Calculations on Ca2LaAl6 [P6/mmm] with r²SCAN yield a ρλ along the worst axis of 24.3 ×10⁻¹⁶ Ω m².
With r2SCAN+rVV10, we obtain for La₄AuTe₃ [Cmmm, no. 65] a net spin magnetic moment including spin–orbit interaction of 0.47 μB per formula unit.
Calculations on CaZnGa [C2/m, no. 12] with r²SCAN yield an interband part of Im ε(ω) at a photon energy of 0.5 eV of 29, an interband part of Im ε(ω) at a photon energy of 0.75 eV of 27, an interband part of Im ε(ω) at a photon energy of 1 eV of 32, an interband part of Im ε(ω) at a photon energy of 1.25 eV of 22, an interband part of Im ε(ω) at a photon energy of 1.5 eV of 19 and an interband part of Im ε(ω) at a photon energy of 2 eV of 25.
With r²SCAN, we obtain for Sc2FePd [P4/mmm] a mean atoms-in-molecules (AIM) charge on Sc of 1.45 e, a mean atoms-in-molecules (AIM) charge on Fe of -1.38 e and a mean atoms-in-molecules (AIM) charge on Pd of -1.52 e.